Ti4Fe8GeSi3 (space group R-3m)
functional: r²SCAN
elastic shear modulus: 165 GPa
modulus of elasticity in tension: 405 GPa
ν: 0.23
crystallographic density Dx: 7.25 g cm⁻³
bulk modulus of elasticity: 246 GPa
universal anisotropy index A^U: 0.00

LaAgAuAl2 (space group I-4m2)
functional: r²SCAN
formation enthalpy: -0.57 eV/atom

Rh3Ir (space group P4/mmm)
functional: r²SCAN
width of the hyperbolic frequency range: 0.00 eV
average interband ε₂ between 800 and 2500 nm: 63

Y8AsP3Te3 (space group R-3m)
functional: r²SCAN+rVV10
formation enthalpy: -1.66 eV/atom

PaNpO4 (space group P4/mmm)
functional: r²SCAN
net magnetization: 0.57 T
spin polarization of the density of states at the Fermi level: 96 %

La3ScSn12 (space group P4/mmm)
functional: r²SCAN
theoretical band-gap energy: 0.00 eV

MgNiSi2 (space group Cmcm)
functional: r²SCAN
DOS(EF): 0.27 per eV per atom

Ag3Zn4Al2 (space group C2/m)
functional: r²SCAN
small-sphere absorption in water over the 400–700 nm range: 11 μm²/μm³
small-sphere absorption in water over the 700–1350 nm range: 2.0 μm²/μm³

FrTl4Br5 (space group Immm)
functional: r²SCAN
r2SCAN Eg w/o SOC: 2.89 eV

HfMnP (space group Pnma)
functional: r²SCAN
elastic shear modulus: 119 GPa
modulus of elasticity in tension: 292 GPa
ν: 0.23
crystallographic density Dx: 10.2 g cm⁻³
bulk modulus of elasticity: 177 GPa
universal anisotropy index A^U: 0.30

Ti4VRu5 (space group P4/mmm), 99Ru Mössbauer spectrum
functional: r²SCAN
average isomer shift relative to Ru metal: 0.04 mm/s

Ti5In2Al (space group I4/mmm)
functional: r²SCAN
formation enthalpy: -0.27 eV/atom